Computed values

Within GGA-PBE, monoclinic BaBiO3 (space group C2/m) is found to have a shortest distance from O to its first shell of neighbours of 2.160 Å and a longest distance from O to its first shell of neighbours of 2.322 Å.
Within r2SCAN meta-GGA, Hf2ZrTiO8 (space group Cm) is found to have a shortest distance from O to its first shell of neighbours of 1.934 Å and a longest distance from O to its first shell of neighbours of 2.194 Å.